DFT results

gaseous CF3O⁻, singlet, anion of: trifluoromethoxy radical / ωB97X-D3(BJ) / q_Hirshfeld per F atom: -0.22 e / Hirshfeld charge of the carbon atom: 0.14 e / Hirshfeld charge of the oxygen atom: -0.48 e
a rearranged form of bare β-Si3N4(0001), after replacing 2 N by 3 O at 5.3 places per nm², 1.50 nm² cell / r2SCAN+rVV10 (remark: a rebuilt layer, which a real surface needn't reach; the slab may be too thin) / vacuum potential energy step change from the unmodified surface, relative to the deep-slab potential: 1.17 eV
gaseous CHFI⁺, singlet, cation of: fluoroiodomethyl radical / ωB97X-D3(BJ) / harmonic wavenumber of normal mode 1 of 6 in order of increasing frequency: 350 cm-1 / harmonic wavenumber of normal mode 2 of 6 in order of increasing frequency: 736 cm-1 / harmonic wavenumber of normal mode 3 of 6 in order of increasing frequency: 899 cm-1 / harmonic wavenumber of normal mode 4 of 6 in order of increasing frequency: 1332 cm-1 / harmonic wavenumber of normal mode 5 of 6 in order of increasing frequency: 1444 cm-1 / harmonic wavenumber of normal mode 6 of 6 in order of increasing frequency: 3157 cm-1
the aqueous cleavage of the Si-C bond of Si(OH)F2-CH3 (a cluster model of a low-k organosilicate) by HF, 3 further explicit waters, etchant at 1 mol/L, associative path / LC-ωPBE-D3(BJ)/SMD//B3LYP-D4 (remark: this method missed its lab check) / Gibbs energy of activation at 25 °C taken as the largest increase from the reactants or any preceding minimum: 148.2 kJ mol⁻¹ / log10 k (Eyring, per bond, k in s⁻¹, 25 °C, 1 M etchant): -13.2
elementary step SiH2N(CH3)2* + * → SiHN(CH3)2* + H* on NiSi2(111) with Si termination / rev-vdW-DF2 (remark: this method missed its lab check) / activation barrier relative to the adsorbed reactant: 0.63 eV
the reaction MoO(N(CH3)2)* → MoO* + N(CH3)2* on Mo(110) / harmonic transition-state theory on rev-vdW-DF2 (remark: this method missed its lab check on barriers; no saddle, as the path falls straight to the products) / log10 kf(200 °C) in s⁻¹: 7.4 / log10 kf(300 °C) in s⁻¹: 8.3 / log10 kf(400 °C) in s⁻¹: 8.9 / log10 of the backward rate constant in site⁻¹ s⁻¹ at 300 °C and unit coverages: 11.1
amorphous HfO2 surface with an OH density of 6.7 nm⁻², reaction O-H* + HfI4 → O-HfI3* + HI at a full inhibitor layer of acetylacetone (enol) (bound by Hacac + OH* → C5H7O2* + H2O; 3.3 per nm²), less one molecule per cell,, A = 1.19 nm², P = 10 Pa / transition-state theory on HSE06-D3(BJ)//r2SCAN+rVV10 (remark: not checked against measurements; an unconfirmed saddle; one patch of a glass that a learned potential made; with estimated vibrations) / Arrhenius activation energy of the surface reaction starting from the adsorbed state at 250 °C: 1.34 eV / log10(k/s⁻¹) from the adsorbed state at 250 °C: 0.2 / log10 of the rate constant of the reverse reaction in s⁻¹ at 250 °C: -0.6 / log10 of the reactive uptake coefficient at 250 °C: 0.0
gas-phase reaction SiCl3N(CH3)2 → SiCl3NCH3 + CH3 / a collision-limit estimate on ωB97M(2)//PBE0-D3(BJ) with Lindemann falloff (remark: not checked against measurements) / log10 of an upper bound on the rate constant in s⁻¹ at 300 °C, in 100 Pa of N2: -14.4
Cu [Fm-3m], in shear on (001) along [110], other stresses relaxed / r²SCAN (remark: past the first instability in r2SCAN) / minimum Cu–Cu distance at maximum stress among atoms that are neighbors in the unstrained crystal: 2.44 Å / length of the longest original Cu–Cu bond at the stress maximum: 2.80 Å
ZnF adsorbed on Rh(111) / optB88-vdW//rev-vdW-DF2 (remark: the same calculation in rev-vdW-DF2 missed its lab check) / E_f [reference phases: Zn(s), HF(g), H2(g)]: -1.12 eV
4H-SiC, F_C, cubic-like C lattice site (k), N↑ − N↓ = 0 at charge +3 and 1 at charge +2 (moments in μB), local-minimum but not lowest-energy structure at charge +3 / HSE06 (remark: one charge is never the lowest (negative U)) / offset ΔQ of the potential energy curve minima for charge states +3 and +2: 2.52 amu^½ Å / largest single-atom relaxation between charge states +3 and +2: 0.47 Å
neutral Ag atom interacting with a neutral Hg atom in vacuum, lowest state found, E(AB) − E(A) − E(B) / scalar-relativistic Hartree-Fock (remark: not checked against measurements) / energy relative to the separated atoms at R = 0.9 Å: 489.9 eV / energy relative to the separated atoms at R = 1 Å: 313.8 eV / energy relative to the separated atoms at R = 1.1 Å: 205.1 eV / energy relative to the separated atoms at R = 1.2 Å: 135.4 eV / energy relative to the separated atoms at R = 1.3 Å: 91.23 eV / energy relative to the separated atoms at R = 1.4 Å: 61.64 eV